formula	case	theory	remark	result
an antiparallel bilayer of ZrSe2 in AbC AcB stacking	under a vertical pressure of 8 GPa, sites lettered from the bottom, anions in capitals	r²SCAN+rVV10	not checked against measurements	VB edge position at Γ relative to E$_{vac}$ on the upper side -5.945 eV; VBM weight on layer 1 from the bottom 57 %; VBM weight on layer 2 from the bottom 43 %; CB edge position (M point) vs. top vacuum level -5.107 eV; layer 1 contribution to the CBM (layers counted from the bottom) 36 %; layer 2 contribution to the CBM (layers counted from the bottom) 64 %
an SnS-type monolayer of SnTe	at +4% strain along the zigzag axis with the other axis held, relaxed from a polar start	HSE06 on r²SCAN+rVV10 geometries	not checked against measurements; another form is lower than the polar one	E$_{VBM}$ − E$_{vac}$ (top-side vacuum, k at 0.80 of Γ→Y) -4.699 eV; conduction band minimum relative to the vacuum above (at 0.80 of the way from Γ to X) -3.464 eV
4-layer MoS$_2$ with AbA BaB AbA BaB stacking	stacking sequence read from the bottom up, capital letters denote anions	rev-vdW-DF2	not checked against measurements	VBM energy with the top-side vacuum level set to zero -5.573 eV; conduction band edge with respect to the vacuum level above the slab -4.591 eV
parallel bilayer of boron phosphide on MoS2 in AbA Bc stacking	stacking notation starts at the bottom, capitals mark anions, common in-plane lattice imposed on the layers	r²SCAN+rVV10	not checked against measurements	VB edge position at K relative to E$_{vac}$ on the upper side -5.310 eV; VBM weight on layer 1 from the bottom 2 %; VBM weight on layer 2 from the bottom 98 %; conduction band edge at K with respect to the vacuum level above the slab -4.303 eV; layer 1 contribution to the CBM (layers counted from the bottom) 8 %; layer 2 contribution to the CBM (layers counted from the bottom) 92 %
a stack of MoS2, WS2 and MoS2 (bottom to top) in AbA CaC AbA stacking	sites lettered from the bottom, anions in capitals, strained to a common lattice	HSE06 on r²SCAN+rVV10 geometries	not checked against measurements	VB edge position at Γ relative to E$_{vac}$ on the upper side -5.725 eV; VBM weight on layer 1 from the bottom 18 %; VBM weight on layer 2 from the bottom 64 %; VBM weight on layer 3 from the bottom 18 %; conduction band edge at K with respect to the vacuum level above the slab -4.225 eV; layer 1 contribution to the CBM (layers counted from the bottom) 50 %
bilayer of MoSSe (S-Mo-Se from the bottom) on MoSSe (Se-Mo-S from the bottom) in AbA BaB stacking	stacking sequence read from the bottom up, capital letters denote anions	HSE06 on r²SCAN+rVV10 geometries	not checked against measurements	VB edge position at Γ relative to E$_{vac}$ on the upper side -5.129 eV; VBM weight on layer 1 from the bottom 50 %; VBM weight on layer 2 from the bottom 50 %; conduction band edge at K with respect to the vacuum level above the slab -3.633 eV; layer 1 contribution to the CBM (layers counted from the bottom) 50 %; layer 2 contribution to the CBM (layers counted from the bottom) 50 %
bilayer of H-WSTe (Te-W-S from the bottom) on MoSe2 in AbA BcB stacking	stacking notation starts at the bottom, capitals mark anions, common in-plane lattice imposed on the layers	optB86b-vdW	not checked against measurements	VBM energy with the top-side vacuum level set to zero -5.971 eV; conduction band edge with respect to the vacuum level above the slab -5.346 eV
parallel two-layer stack with GaSe (AbbA sites) below and SnS$_2$ (CaB sites) above	stacking notation starts at the bottom, capitals mark anions, common in-plane lattice imposed on the layers	rev-vdW-DF2	not checked against measurements	VBM energy with the top-side vacuum level set to zero -6.051 eV; conduction band edge with respect to the vacuum level above the slab -5.567 eV
a parallel bilayer of SnS2 on GaS in AbbA CaB stacking	sites lettered from the bottom, anions in capitals, strained to a common lattice	r²SCAN+rVV10	not checked against measurements	E$_{VBM}$ − E$_{vac}$ (top-side vacuum, k at 0.24 of Γ→K) -6.346 eV; VBM weight on layer 1 from the bottom 93 %; VBM weight on layer 2 from the bottom 7 %; CB edge position (M point) vs. top vacuum level -5.133 eV; layer 1 contribution to the CBM (layers counted from the bottom) 1 %; layer 2 contribution to the CBM (layers counted from the bottom) 99 %
parallel bilayer of MgCl2 on H-MoTe2 in AbA CaB stacking	stacking notation starts at the bottom, capitals mark anions, common in-plane lattice imposed on the layers	r²SCAN+rVV10	not checked against measurements	VB edge position at K relative to E$_{vac}$ on the upper side -4.943 eV; VBM weight on layer 1 from the bottom 100 %; VBM weight on layer 2 from the bottom 0.00 %; conduction band edge at K with respect to the vacuum level above the slab -3.822 eV; layer 1 contribution to the CBM (layers counted from the bottom) 100 %; layer 2 contribution to the CBM (layers counted from the bottom) 0.00 %
stack of α-In2Se3-type Ga2Se3 (fourfold side down), α-In2Se3-type Ga2Se3 (fourfold side up) and α-In2Se3-type Ga2Se3 (fourfold side up) (bottom to top) in AbBcA BaCcB CbAaC stacking	stacking sequence read from the bottom up, capital letters denote anions	optB86b-vdW	not checked against measurements; rough, as the gap is nearly or fully closed	VBM energy with the top-side vacuum level set to zero -4.112 eV; conduction band edge with respect to the vacuum level above the slab -4.072 eV
a bilayer of PtSSe (S-Pt-Se from the bottom) on H-MoTe2 in AbA CaB stacking	sites lettered from the bottom, anions in capitals, strained to a common lattice	rev-vdW-DF2	not checked against measurements	VBM energy with the top-side vacuum level set to zero -4.804 eV; conduction band edge with respect to the vacuum level above the slab -4.369 eV
monolayer GeS in the SnS structure	biaxial strain of -1%, optimized from a polar starting geometry	r²SCAN+rVV10	not checked against measurements	VB edge position at Γ relative to E$_{vac}$ on the upper side -5.297 eV; CBM at Γ vs. vacuum (top surface) -3.426 eV
MoSe$_2$ (bottom)/WSSe (top) bilayer with stacking sequence AbA BcB and Se-W-S planes in ascending order	stacking notation starts at the bottom, capitals mark anions, common in-plane lattice imposed on the layers	rev-vdW-DF2 with spin-orbit coupling	not checked against measurements	VB edge position at K relative to E$_{vac}$ on the upper side -5.820 eV; VBM weight on layer 1 from the bottom 1 %; VBM weight on layer 2 from the bottom 99 %; conduction band edge E$_c$ at 0.55 of the Γ–K distance from the zone center, relative to the vacuum level on the upper side -4.796 eV; layer 1 contribution to the CBM (layers counted from the bottom) 81 %; layer 2 contribution to the CBM (layers counted from the bottom) 19 %
2D SnS (monolayer, SnS prototype)	biaxial strain of -4%, optimized from a polar starting geometry	r²SCAN	not checked against measurements	VBM energy with the top-side vacuum level set to zero -4.754 eV; conduction band edge with respect to the vacuum level above the slab -3.170 eV
monolayer GaSe-type AlTe on a polar monolayer of α-In2Se3	1×1 on 1×1 cells, the polar layer strained to fit, the polar layer's dipole away from GaSe-type AlTe, which lies on its sixfold side	rev-vdW-DF2 with spin-orbit coupling	not checked against measurements	E$_{VBM}$ − E$_{vac}$ (top-side vacuum, k at 0.27 of Γ→K) -5.328 eV; VBM weight on layer 1 from the bottom 19 %; VBM weight on layer 2 from the bottom 81 %; CBM at Γ vs. vacuum (top surface) -5.120 eV; layer 1 contribution to the CBM (layers counted from the bottom) 72 %; layer 2 contribution to the CBM (layers counted from the bottom) 28 %
ML CuInP$_2$S$_6$ (CuInP$_2$S$_6$ prototype)	-1% isotropic in-plane strain, structural relaxation from a polar state, polarization directed upward	HSE06 on r²SCAN+rVV10 geometries	not checked against measurements	VB edge position at Γ relative to E$_{vac}$ on the upper side -6.494 eV; CBM at Γ vs. vacuum (top surface) -3.548 eV
parallel two-layer stack with GaS (AbbA sites) below and PtS$_2$ (CaB sites) above	stacking notation starts at the bottom, capitals mark anions, common in-plane lattice imposed on the layers	r²SCAN+rVV10	not checked against measurements	E$_{VBM}$ − E$_{vac}$ (top-side vacuum, k at 0.23 of Γ→K) -6.284 eV; VBM weight on layer 1 from the bottom 54 %; VBM weight on layer 2 from the bottom 46 %; E$_C$ − E$_{vac}$ (vacuum above, CBM at k = Γ + 0.46(M − Γ)) -4.647 eV; layer 1 contribution to the CBM (layers counted from the bottom) 3 %; layer 2 contribution to the CBM (layers counted from the bottom) 97 %
4-layer WS$_2$ with AbA BcB CaC AcA stacking	stacking sequence read from the bottom up, capital letters denote anions	r²SCAN+rVV10	not checked against measurements	VB edge position at Γ relative to E$_{vac}$ on the upper side -5.378 eV; VBM weight on layer 1 from the bottom 6 %; VBM weight on layer 2 from the bottom 34 %; VBM weight on layer 3 from the bottom 46 %; VBM weight on layer 4 from the bottom 14 %; conduction band edge at K with respect to the vacuum level above the slab -4.097 eV
5-layer stack of BN in Ab Ca Ac Cb Bc stacking	stacking sequence read from the bottom up, capital letters denote anions	optB86b-vdW	not checked against measurements	VBM energy with the top-side vacuum level set to zero -5.882 eV; conduction band edge with respect to the vacuum level above the slab -1.689 eV
a 4-layer stack of MoSe2 in AbA CaC AbA BaB stacking	sites lettered from the bottom, anions in capitals	r²SCAN+rVV10	not checked against measurements	VB edge position at Γ relative to E$_{vac}$ on the upper side -5.266 eV; VBM weight on layer 1 from the bottom 8 %; VBM weight on layer 2 from the bottom 35 %; VBM weight on layer 3 from the bottom 44 %; VBM weight on layer 4 from the bottom 12 %; conduction band edge E$_c$ at 0.56 of the Γ–K distance from the zone center, relative to the vacuum level on the upper side -4.136 eV
van der Waals stack of 5 WSe$_2$ monolayers in AbA-BcB-AbA-CaC-AcA registry	stacking sequence read from the bottom up, capital letters denote anions	rev-vdW-DF2 with spin-orbit coupling	not checked against measurements	VB edge position at Γ relative to E$_{vac}$ on the upper side -4.970 eV; VBM weight on layer 1 from the bottom 11 %; VBM weight on layer 2 from the bottom 44 %; VBM weight on layer 3 from the bottom 34 %; VBM weight on layer 4 from the bottom 10 %; VBM weight on layer 5 from the bottom 1 %
1L HfSe$_2$ on 1L GaSe in parallel orientation with AbbA BcA registry	stacking notation starts at the bottom, capitals mark anions, common in-plane lattice imposed on the layers	HSE06 on r²SCAN+rVV10 geometries	not checked against measurements	VB edge position at Γ relative to E$_{vac}$ on the upper side -6.109 eV; VBM weight on layer 1 from the bottom 0.00 %; VBM weight on layer 2 from the bottom 100 %; CB edge position (M point) vs. top vacuum level -4.826 eV; layer 1 contribution to the CBM (layers counted from the bottom) 0.00 %; layer 2 contribution to the CBM (layers counted from the bottom) 100 %
single-layer SnSe$_2$ stacked on polar single-layer Ga$_2$Se$_3$ with the α-In$_2$Se$_3$ structure	1×1-on-1×1 interface, polar layer strained to the common lattice, its dipole oriented away from the SnSe$_2$ adjoining its hexacoordinate side	r²SCAN+rVV10	not checked against measurements	vacuum-aligned VBM (top-side vacuum, at fractional distance 0.29 from Γ to M) -6.335 eV; VBM weight on layer 1 from the bottom 11 %; VBM weight on layer 2 from the bottom 89 %; CB edge position (M point) vs. top vacuum level -5.222 eV; layer 1 contribution to the CBM (layers counted from the bottom) 10 %; layer 2 contribution to the CBM (layers counted from the bottom) 90 %
stack of MoSe2, MoSe2 and WSe2 (bottom to top) in AbA BcB CbC stacking	stacking notation starts at the bottom, capitals mark anions, common in-plane lattice imposed on the layers	HSE06 on r²SCAN+rVV10 geometries	not checked against measurements	VB edge position at Γ relative to E$_{vac}$ on the upper side -5.420 eV; VBM weight on layer 1 from the bottom 11 %; VBM weight on layer 2 from the bottom 52 %; VBM weight on layer 3 from the bottom 37 %; conduction band edge at K with respect to the vacuum level above the slab -3.826 eV; layer 1 contribution to the CBM (layers counted from the bottom) 100 %
bilayer HfSe$_2$ stacked AbC AcB with one layer rotated in plane by 180°	under +4% biaxial strain, stacking listed bottom to top, anions in uppercase	r²SCAN+rVV10	not checked against measurements	VB edge position at Γ relative to E$_{vac}$ on the upper side -6.215 eV; VBM weight on layer 1 from the bottom 65 %; VBM weight on layer 2 from the bottom 35 %; CB edge position (M point) vs. top vacuum level -4.873 eV; layer 1 contribution to the CBM (layers counted from the bottom) 28 %; layer 2 contribution to the CBM (layers counted from the bottom) 72 %
bilayer PtS$_2$ stacked AbC AcB with one layer rotated in plane by 180°	1 GPa pressure applied perpendicular to the layers, first letter is the lowest site, anion sites in capitals	optB86b-vdW	not checked against measurements	VBM energy with the top-side vacuum level set to zero -5.852 eV; conduction band edge with respect to the vacuum level above the slab -4.860 eV
bilayer SnSe$_2$ stacked AbC AcB with one layer rotated in plane by 180°	2 GPa pressure applied perpendicular to the layers, first letter is the lowest site, anion sites in capitals	LDA	not checked against measurements	VBM energy with the top-side vacuum level set to zero -5.949 eV; conduction band edge with respect to the vacuum level above the slab -5.470 eV
bilayer SnS$_2$ stacked AbC AcB with one layer rotated in plane by 180°	under -4% biaxial strain, stacking listed bottom to top, anions in uppercase	rev-vdW-DF2 with spin-orbit coupling	not checked against measurements	vacuum-aligned VBM (top-side vacuum, at fractional distance 0.19 from Γ to M) -6.532 eV; VBM weight on layer 1 from the bottom 56 %; VBM weight on layer 2 from the bottom 44 %; CB edge position (M point) vs. top vacuum level -5.336 eV; layer 1 contribution to the CBM (layers counted from the bottom) 40 %; layer 2 contribution to the CBM (layers counted from the bottom) 60 %
vertical stack of monolayer MoS$_2$ (top) and polar monolayer CuInP$_2$Se$_6$ (bottom)	cells: 2×2 on 1×1, polar layer: strained to match, dipole toward MoS$_2$, Cu side at the interface	rev-vdW-DF2	not checked against measurements	VBM energy with the top-side vacuum level set to zero -5.560 eV; conduction band edge with respect to the vacuum level above the slab -4.499 eV
parallel two-layer stack with GaSe (AbbA sites) below and SnSe$_2$ (CaB sites) above	stacking notation starts at the bottom, capitals mark anions, common in-plane lattice imposed on the layers	rev-vdW-DF2	not checked against measurements	VBM energy with the top-side vacuum level set to zero -5.859 eV; conduction band edge with respect to the vacuum level above the slab -5.465 eV
5-layer stack of GaS in AbbA BccB AbbA BccB AbbA stacking	stacking sequence read from the bottom up, capital letters denote anions	HSE06 on r²SCAN+rVV10 geometries	not checked against measurements	VB edge position at Γ relative to E$_{vac}$ on the upper side -6.220 eV; VBM weight on layer 1 from the bottom 8 %; VBM weight on layer 2 from the bottom 25 %; VBM weight on layer 3 from the bottom 34 %; VBM weight on layer 4 from the bottom 25 %; VBM weight on layer 5 from the bottom 8 %